Relaxed structures from a DFT study of Ge on As's site at the B core of the 30° Shockley partial in BAs (F-43m)

They can include metastable forms and reference structures, such as a clean host or a free molecule. Learned potentials proposed many of the starting structures, and made any amorphous part.

The defect in the dipole's cell (As287B288Ge, charge -1), relaxed in r2SCAN:
576
Lattice="18.0959 -16.6167 0.8433 17.1672 16.6167 -0.6945 0 0 13.5337" pbc="T T T"
As 10.553 7.951 -0.266
B 12.529 8.638 -0.168
B 24.258 8.636 -0.211
B 14.578 3.106 -0.057
As 14.527 5.178 -0.113
As 20.398 5.177 -0.093
B 16.484 5.866 -0.091
B 22.337 5.874 -0.137
As 16.464 7.937 -0.104
As 22.318 7.935 -0.147
B 18.42 8.625 -0.1
As 12.547 10.722 -0.148
As 18.423 10.697 -0.077
B 14.527 11.4 -0.08
B 20.376 11.382 -0.096
As 18.509 2.412 -0.02
B 20.444 3.108 -0.046
As 14.562 13.475 -0.031
As 20.4 13.454 -0.041
B 16.54 14.172 0.007
As 16.663 -0.353 0.088
B 12.799 0.333 0.077
B 18.593 0.341 0.067
B 22.655 -2.408 0.223
As 10.905 -0.386 0.152
B 10.939 -2.471 0.256
As 24.71 -5.853 0.38
B 9.051 -5.303 0.402
As 9.052 -3.282 0.397
As 26.691 -3.016 0.421
As 7.089 -5.938 0.499
B 26.682 -5.13 0.47
B 5.174 -2.475 0.608
As 5.225 -0.373 0.742
B 28.711 -2.371 0.771
B 3.342 0.35 0.828
As 34.765 -0.349 0.977
B 32.856 0.355 1.016
As 3.543 2.434 1.008
B 5.549 3.111 1.083
As 28.852 -0.288 1.152
As 5.593 5.19 1.157
B 29.117 3.185 1.292
As 29.139 5.231 1.324
B 7.579 5.855 1.32
B 25.253 5.91 1.443
B 9.566 8.663 1.39
As 9.648 2.365 1.5
As 27.185 2.516 1.487
As 11.564 5.171 1.496
As 23.322 5.192 1.541
As 13.517 7.946 1.541
As 25.24 7.958 1.45
As 21.436 2.42 1.646
B 11.608 3.092 1.565
B 23.361 3.125 1.583
As 17.47 5.174 1.61
B 13.529 5.867 1.559
B 19.417 5.864 1.599
As 19.396 7.932 1.587
B 15.484 8.628 1.585
B 21.343 8.62 1.557
As 15.494 10.703 1.608
As 21.34 10.682 1.576
B 17.457 11.394 1.626
As 8.093 -0.564 1.748
B 21.532 0.348 1.728
As 15.575 2.412 1.662
B 17.52 3.104 1.66
As 17.494 13.469 1.684
B 19.455 14.161 1.679
B 17.746 -13.472 1.847
As 13.748 -0.361 1.804
As 19.6 -0.35 1.761
As 25.399 -0.295 1.755
B 9.904 0.313 1.81
B 15.678 0.341 1.771
As 15.793 -14.18 1.857
As 17.797 -11.403 1.907
B 19.758 -10.712 1.925
As 19.778 -8.638 1.95
B 15.865 -7.945 1.946
As 15.85 -5.878 1.934
B 17.796 -5.185 1.923
As 17.752 -3.114 1.873
B 13.838 -2.433 1.886
B 19.696 -2.421 1.87
B 13.914 -10.699 1.958
As 13.919 -8.638 1.977
B 21.742 -7.95 1.992
As 21.737 -5.871 1.974
B 11.945 -5.211 1.991
B 23.699 -5.173 2.036
As 11.913 -3.144 1.95
As 23.667 -3.093 1.965
B 25.62 -2.359 2.02
As 25.694 -8.66 2.139
B 10.023 -7.981 2.078
As 10.015 -5.932 2.085
B 8.069 -2.57 2.079
As 27.679 -5.852 2.207
B 6.117 -5.255 2.214
B 27.172 0.56 2.177
As 6.128 -3.203 2.251
B 29.666 -5.189 2.375
As 29.709 -3.107 2.447
B 6.347 0.316 2.412
B 31.714 -2.435 2.521
As 2.386 -0.362 2.505
B 0.472 0.345 2.549
As 31.914 -0.347 2.688
B 30.031 0.346 2.773
As 6.554 2.385 2.768
As 30.084 2.451 2.925
B 28.169 5.922 3.036
B 8.576 3.029 3.094
B 26.21 3.284 3.137
As 8.578 5.139 3.058
As 26.208 5.288 3.132
As 10.554 7.953 3.118
B 10.554 5.854 3.151
B 22.344 5.872 3.245
As 22.321 7.934 3.236
B 12.528 8.639 3.217
B 24.266 8.625 3.172
As 12.544 10.726 3.239
As 12.62 2.402 3.306
As 24.327 2.456 3.278
B 14.573 3.103 3.329
B 20.451 3.106 3.336
As 14.525 5.176 3.271
As 20.403 5.175 3.29
B 16.482 5.863 3.293
As 16.465 7.935 3.279
B 18.421 8.625 3.283
As 18.427 10.697 3.305
B 14.522 11.401 3.302
B 20.382 11.384 3.287
As 20.415 13.457 3.339
B 18.614 0.342 3.446
B 24.36 0.366 3.391
As 18.515 2.412 3.362
As 14.563 13.478 3.369
B 16.539 14.168 3.396
As 18.7 -14.179 3.524
As 16.681 -0.352 3.467
As 22.476 -0.338 3.46
B 12.741 0.333 3.482
B 14.852 -13.462 3.572
B 20.676 -13.478 3.55
As 14.879 -11.397 3.63
As 20.731 -11.405 3.617
B 16.829 -10.707 3.61
As 16.841 -8.637 3.633
B 18.795 -7.947 3.637
As 18.783 -5.875 3.624
B 14.869 -5.19 3.626
B 20.737 -5.185 3.646
As 14.827 -3.122 3.58
As 20.694 -3.114 3.589
B 10.925 -2.459 3.644
B 16.762 -2.423 3.553
B 22.64 -2.408 3.611
As 10.809 -0.394 3.557
B 22.708 -10.724 3.679
As 11.004 -8.652 3.745
As 22.732 -8.64 3.7
B 12.944 -7.951 3.68
As 12.93 -5.89 3.671
B 24.706 -7.951 3.797
As 24.713 -5.854 3.762
B 9.027 -5.239 3.791
As 9.014 -3.172 3.789
As 26.704 -3.03 3.798
As 7.088 -5.934 3.882
B 26.689 -5.136 3.851
B 5.205 -2.479 3.989
B 27.229 0.563 4
B 28.739 -2.39 4.135
As 5.343 -0.392 4.101
B 3.417 0.34 4.183
As 34.748 -0.354 4.379
As 28.99 -0.317 4.415
B 32.822 0.346 4.432
As 3.558 2.427 4.382
B 5.557 3.105 4.455
As 5.598 5.187 4.535
B 29.136 3.191 4.644
As 27.215 2.513 4.717
As 29.146 5.236 4.696
B 7.582 5.854 4.701
B 9.566 8.664 4.775
As 9.622 2.355 4.889
As 11.558 5.166 4.881
As 23.319 5.194 4.933
B 13.527 5.863 4.942
B 25.25 5.914 4.855
As 13.516 7.942 4.923
As 25.239 7.961 4.854
B 21.342 8.617 4.94
As 25.524 -0.28 5.013
As 15.579 2.412 5.042
As 21.431 2.42 5.038
B 11.595 3.083 4.95
B 17.522 3.103 5.041
B 23.355 3.128 4.974
As 17.471 5.173 4.992
B 19.418 5.863 4.981
As 19.395 7.93 4.97
B 15.484 8.627 4.966
As 15.496 10.703 4.99
As 21.338 10.679 4.961
B 17.46 11.391 5.008
B 15.688 0.341 5.14
B 21.511 0.347 5.138
As 17.501 13.466 5.067
B 19.463 14.16 5.056
As 15.783 -14.176 5.245
B 17.745 -13.476 5.234
As 13.765 -0.361 5.168
As 19.588 -0.35 5.164
B 9.797 0.3 5.247
As 17.794 -11.404 5.292
B 13.918 -10.694 5.338
B 19.757 -10.712 5.31
As 19.778 -8.636 5.334
B 15.865 -7.944 5.33
As 15.849 -5.877 5.319
B 17.795 -5.185 5.307
As 11.917 -3.145 5.326
As 17.75 -3.115 5.259
As 23.681 -3.081 5.343
B 13.841 -2.432 5.264
B 19.693 -2.422 5.257
As 13.92 -8.635 5.36
B 21.743 -7.947 5.376
As 10.017 -5.934 5.449
As 21.74 -5.867 5.357
B 11.947 -5.211 5.369
B 23.706 -5.166 5.417
B 25.646 -2.346 5.385
As 25.695 -8.661 5.523
B 10.023 -7.982 5.451
B 8.043 -2.564 5.547
As 27.675 -5.851 5.595
B 6.113 -5.261 5.602
As 6.115 -3.212 5.65
B 29.659 -5.185 5.766
As 29.694 -3.099 5.846
B 31.694 -2.433 5.918
As 8.035 -0.56 5.911
As 2.415 -0.362 5.863
B 0.496 0.347 5.915
B 6.236 0.334 5.852
As 31.809 -0.342 6.11
B 29.858 0.38 6.2
As 6.528 2.397 6.163
As 30.033 2.463 6.318
As 8.573 5.14 6.444
B 28.175 5.908 6.418
B 8.566 3.034 6.481
B 26.27 3.116 6.51
As 26.242 5.199 6.508
B 10.552 5.854 6.535
As 10.554 7.952 6.501
B 22.337 5.874 6.629
As 22.318 7.935 6.62
B 12.529 8.637 6.599
B 24.258 8.636 6.556
As 12.546 10.722 6.62
B 24.51 0.378 6.739
As 12.629 2.403 6.685
As 18.509 2.412 6.747
As 24.349 2.439 6.653
B 14.578 3.106 6.71
B 20.444 3.108 6.721
As 14.527 5.178 6.654
As 20.398 5.177 6.674
B 16.484 5.864 6.675
As 16.465 7.936 6.662
B 18.42 8.624 6.667
As 18.424 10.695 6.691
B 14.525 11.399 6.682
B 20.377 11.381 6.671
As 20.401 13.453 6.726
As 22.557 -0.338 6.82
B 12.799 0.333 6.844
B 18.592 0.341 6.834
As 14.57 13.475 6.752
B 16.547 14.167 6.775
As 18.71 -14.179 6.905
B 20.685 -13.481 6.928
B 16.756 -2.424 6.937
As 10.906 -0.386 6.919
As 16.663 -0.353 6.855
B 14.827 -13.472 6.963
As 14.871 -11.401 7.014
As 20.735 -11.407 6.997
B 16.825 -10.71 6.994
As 16.84 -8.638 7.017
B 18.795 -7.947 7.021
As 18.785 -5.874 7.007
B 14.864 -5.19 7.01
B 20.741 -5.183 7.028
As 14.821 -3.121 6.965
As 20.701 -3.109 6.97
B 10.939 -2.471 7.023
B 22.654 -2.408 6.99
B 22.711 -10.727 7.061
As 10.998 -8.652 7.128
As 22.733 -8.642 7.083
B 12.941 -7.953 7.064
As 12.924 -5.89 7.055
As 24.71 -5.853 7.146
B 24.706 -7.952 7.18
B 9.051 -5.302 7.168
B 26.683 -5.13 7.238
As 9.052 -3.282 7.164
As 26.689 -3.016 7.189
As 7.089 -5.938 7.265
B 5.175 -2.476 7.375
B 28.711 -2.373 7.543
As 5.228 -0.373 7.507
B 3.346 0.349 7.594
As 34.773 -0.355 7.74
B 32.852 0.348 7.782
As 3.545 2.433 7.775
B 5.55 3.111 7.85
As 28.858 -0.294 7.926
As 5.593 5.19 7.924
B 29.117 3.182 8.065
As 29.139 5.231 8.091
B 7.579 5.855 8.087
B 25.252 5.911 8.211
As 25.239 7.959 8.218
B 9.566 8.663 8.157
As 9.648 2.365 8.267
As 27.182 2.522 8.252
B 11.607 3.092 8.332
B 23.36 3.126 8.35
As 11.564 5.171 8.263
As 23.322 5.192 8.308
B 13.529 5.867 8.325
As 13.517 7.945 8.307
B 15.484 8.628 8.348
B 21.343 8.62 8.324
As 21.34 10.682 8.343
As 15.575 2.412 8.429
As 21.435 2.42 8.413
B 17.52 3.104 8.427
As 17.47 5.174 8.377
B 19.417 5.864 8.366
As 19.396 7.932 8.355
As 15.494 10.702 8.374
B 17.457 11.393 8.392
B 19.455 14.161 8.445
As 8.094 -0.564 8.516
As 19.6 -0.35 8.528
As 25.397 -0.296 8.518
B 15.678 0.341 8.538
B 21.531 0.348 8.495
As 17.494 13.468 8.457
As 15.79 -14.177 8.623
B 17.749 -13.477 8.613
As 17.752 -3.114 8.64
B 19.696 -2.421 8.637
As 13.748 -0.361 8.571
B 9.904 0.313 8.577
As 17.796 -11.405 8.674
B 13.914 -10.698 8.726
B 19.758 -10.714 8.691
As 13.919 -8.637 8.743
As 19.777 -8.639 8.717
B 15.865 -7.945 8.713
As 15.85 -5.878 8.701
As 21.737 -5.872 8.741
B 17.796 -5.185 8.69
As 11.913 -3.144 8.717
As 23.667 -3.093 8.732
B 13.838 -2.432 8.653
B 10.023 -7.981 8.845
B 21.742 -7.95 8.759
B 11.945 -5.211 8.758
B 23.699 -5.173 8.803
B 8.069 -2.57 8.846
B 25.62 -2.359 8.789
As 25.694 -8.66 8.906
As 10.015 -5.932 8.852
B 27.166 0.569 8.935
As 27.679 -5.853 8.975
B 6.117 -5.255 8.981
As 6.128 -3.203 9.018
B 29.665 -5.19 9.144
As 29.709 -3.108 9.221
B 6.347 0.315 9.179
B 31.715 -2.436 9.297
As 2.386 -0.362 9.267
B 0.471 0.344 9.32
As 31.915 -0.349 9.468
As 6.553 2.385 9.535
B 30.031 0.343 9.551
As 30.083 2.449 9.699
As 8.577 5.138 9.825
B 28.169 5.922 9.803
B 8.576 3.028 9.861
B 26.21 3.285 9.906
As 26.208 5.288 9.899
B 10.553 5.854 9.918
As 10.553 7.952 9.885
B 24.266 8.626 9.939
As 24.328 2.456 10.045
As 14.524 5.176 10.038
B 22.344 5.872 10.012
As 16.464 7.937 10.046
As 22.321 7.935 10.003
B 12.527 8.639 9.984
As 12.543 10.725 10.008
As 12.619 2.402 10.073
As 18.515 2.413 10.13
B 14.573 3.103 10.096
B 20.451 3.106 10.103
As 20.403 5.176 10.057
B 16.482 5.865 10.059
B 18.42 8.626 10.05
As 18.426 10.698 10.073
B 14.523 11.399 10.064
B 20.381 11.385 10.053
As 14.557 13.471 10.149
As 20.414 13.458 10.107
As 16.681 -0.351 10.234
As 22.477 -0.338 10.226
B 12.741 0.333 10.249
B 18.614 0.342 10.213
B 24.361 0.366 10.158
B 16.532 14.171 10.164
As 18.7 -14.18 10.294
B 14.851 -13.464 10.345
B 20.675 -13.479 10.317
As 14.827 -3.122 10.347
B 16.762 -2.423 10.32
As 10.809 -0.393 10.324
As 14.879 -11.398 10.396
As 20.731 -11.406 10.384
B 16.829 -10.707 10.377
B 22.707 -10.724 10.446
As 16.841 -8.637 10.4
B 12.944 -7.951 10.448
B 18.795 -7.947 10.404
As 12.931 -5.89 10.438
As 18.783 -5.875 10.391
B 14.869 -5.19 10.393
B 20.737 -5.185 10.412
As 20.694 -3.113 10.355
B 10.925 -2.459 10.411
B 22.641 -2.408 10.378
As 11.004 -8.652 10.511
As 22.731 -8.64 10.467
As 24.713 -5.855 10.529
B 24.705 -7.952 10.564
As 7.088 -5.934 10.65
B 9.027 -5.239 10.558
B 26.688 -5.137 10.619
As 9.014 -3.172 10.557
As 26.706 -3.031 10.566
B 5.204 -2.479 10.756
B 27.231 0.561 10.751
B 28.74 -2.388 10.909
As 5.34 -0.392 10.867
B 3.412 0.34 10.95
As 34.74 -0.349 11.143
As 3.556 2.427 11.15
As 28.985 -0.313 11.197
B 32.827 0.351 11.198
B 5.555 3.104 11.222
As 5.596 5.186 11.302
B 29.136 3.193 11.416
As 27.217 2.509 11.482
As 29.146 5.236 11.463
B 7.58 5.853 11.468
B 9.562 8.661 11.542
As 11.558 5.166 11.648
B 25.251 5.913 11.623
As 25.239 7.96 11.621
As 9.621 2.355 11.656
B 11.595 3.083 11.717
B 23.355 3.128 11.741
As 23.32 5.194 11.7
B 13.526 5.863 11.709
B 19.418 5.864 11.748
As 13.516 7.943 11.69
As 19.395 7.931 11.737
B 15.483 8.629 11.733
B 21.341 8.618 11.707
As 21.337 10.679 11.728
As 25.527 -0.28 11.777
As 15.579 2.413 11.809
As 21.431 2.42 11.805
B 17.522 3.104 11.808
As 17.471 5.174 11.759
As 15.494 10.704 11.757
B 17.458 11.394 11.775
As 17.497 13.47 11.834
B 19.46 14.161 11.823
As 13.765 -0.36 11.935
As 19.589 -0.35 11.931
B 15.688 0.341 11.907
B 21.513 0.348 11.905
As 15.785 -14.183 12.012
B 17.741 -13.471 12.001
As 17.75 -3.115 12.026
B 13.841 -2.432 12.031
B 19.693 -2.422 12.024
B 9.796 0.3 12.014
As 17.795 -11.403 12.06
B 13.918 -10.696 12.106
B 19.757 -10.71 12.076
As 13.921 -8.636 12.127
As 19.778 -8.635 12.101
B 15.865 -7.944 12.097
B 21.743 -7.946 12.143
As 15.85 -5.877 12.086
As 21.741 -5.867 12.124
B 11.947 -5.212 12.136
B 17.795 -5.185 12.074
As 11.917 -3.145 12.093
As 23.682 -3.081 12.11
B 10.024 -7.982 12.218
As 10.017 -5.935 12.216
B 23.706 -5.166 12.184
B 25.647 -2.346 12.152
As 25.693 -8.663 12.289
B 8.042 -2.564 12.314
As 27.673 -5.856 12.361
B 6.112 -5.261 12.369
As 6.114 -3.212 12.417
B 29.651 -5.188 12.532
As 29.703 -3.107 12.613
As 2.409 -0.361 12.63
B 6.233 0.334 12.619
B 31.686 -2.436 12.678
As 8.034 -0.56 12.678
B 0.49 0.347 12.682
Ge 31.802 -0.346 12.879
As 6.527 2.396 12.93
B 29.85 0.381 12.975
As 30.03 2.453 13.085
B 8.566 3.033 13.248
As 8.572 5.14 13.211
B 28.175 5.908 13.185
B 26.272 3.112 13.277
As 26.244 5.196 13.275
B 10.551 5.853 13.302
As 24.35 2.438 13.42
B 24.513 0.378 13.506
As 12.629 2.403 13.452
As 22.56 -0.338 13.587
As 18.706 -14.178 13.672
B 14.826 -13.475 13.73
B 20.681 -13.481 13.695
As 14.822 -3.121 13.731
As 20.701 -3.108 13.736
B 16.757 -2.424 13.704
As 14.871 -11.406 13.781
As 20.734 -11.407 13.764
B 16.824 -10.71 13.761
B 22.71 -10.727 13.827
As 16.84 -8.639 13.784
As 22.732 -8.642 13.85
B 12.941 -7.954 13.831
B 18.795 -7.946 13.788
As 12.925 -5.891 13.822
As 18.785 -5.874 13.774
B 14.864 -5.19 13.777
B 20.741 -5.182 13.795
As 10.998 -8.653 13.895
B 24.705 -7.952 13.946
